1. one Mo atom on a free-standing trigonal-prismatic (1H) MoTe2 monolayer missing one Te atom from its upper face, at the highest point of the minimum-energy path through the sheet: r2SCAN+rVV10 Δz from the sheet mid-plane (positive upward) -0.81 Å, Mo Bader charge 0.56 e, m_Hirshfeld(Mo) 0.26 Bohr magnetons, total spin moment of the cell 4 Bohr magnetons, shortest Mo–Mo interatomic distance 2.42 Å, shortest Mo–Te interatomic distance 2.60 Å
2. one Sc atom on a free-standing trigonal-prismatic (1H) MoTe2 monolayer missing one Te atom from its upper face, at the highest point of the minimum-energy path through the sheet: r2SCAN+rVV10 Δz from the sheet mid-plane (positive upward) -2.36 Å, Sc Bader charge 1.47 e, m_Hirshfeld(Sc) 0.06 Bohr magnetons, total spin moment of the cell 1 Bohr magnetons, shortest Sc–Te interatomic distance 2.60 Å, shortest Sc–Mo interatomic distance 2.73 Å
3. Zn single atom on defective free-standing 1H-WSe2 monolayer with a four-atom vacancy (1 W + 3 neighbouring Se) cut from the upper side, at the highest point of the minimum-energy path through the sheet: r2SCAN+rVV10 Δz from the sheet mid-plane (positive upward) -0.35 Å, Zn Bader charge 0.58 e, m_Hirshfeld(Zn) 0.00 Bohr magnetons, total spin moment of the cell 0.0 Bohr magnetons, shortest Zn–Se interatomic distance 2.33 Å, energy penalty for distorting the sheet 1.08 eV
4. one Pb atom on a free-standing trigonal-prismatic (1H) WS2 monolayer missing two adjacent S atoms from its upper face, adsorbed from above: r2SCAN+rVV10 (remark: this method missed its lab check) Δz from the sheet mid-plane (positive upward) 2.45 Å
5. single Cs atom on freestanding monolayer 1H-MoSe2 with an O_Se substitutional defect in the upper face, adsorbed from above: r2SCAN+rVV10 (remark: this method missed its lab check) Δz from the sheet mid-plane (positive upward) 3.86 Å
6. one Hf atom on a free-standing trigonal-prismatic (1H) MoTe2 monolayer missing one Te atom from its upper face, adsorbed from above: r2SCAN+rVV10 (remark: this method missed its lab check) Δz from the sheet mid-plane (positive upward) 1.86 Å
7. single Y atom on bicrystalline freestanding monolayer h-BN, 21.8° tilt boundary, 5-7 ring structure with N-N bonds, adatom binding site reached from the lower side: r2SCAN+rVV10 (remark: this method missed its lab check) Δz from the sheet mid-plane (positive upward) -2.18 Å
8. single Fe atom on freestanding monolayer 1H-WSe2 with an O_Se substitutional defect in the upper face, adsorbed from above: r2SCAN+rVV10 (remark: this method missed its lab check) Δz from the sheet mid-plane (positive upward) 2.67 Å